{"formula": "monoclinic ZrBaB2O6", "sg": "No. 4", "xc": "r2SCAN", "shear modulus [GPa]": 79.4, "Young's modulus [GPa]": 198}
{"formula": "rhombohedral AgKF6", "sg": "No. 148", "xc": "r2SCAN", "energy of formation [eV/atom]": -1.51}